Simulation summary

- GeSb2Se4, sheet, +2% biaxial strain in its plane: DFT (LDA) (remark: doubtful) vacuum work function 5.99 eV
- Hf2Sn2SSe7, sheet: DFT-r2SCAN (remark: doubtful) vacuum work function 6.04 eV
- MoReS4, two-dimensional structure: optB88-vdW vacuum work function 4.67 eV
- TaS2, two-dimensional structure: DFT-r2SCAN vacuum work function 5.13 eV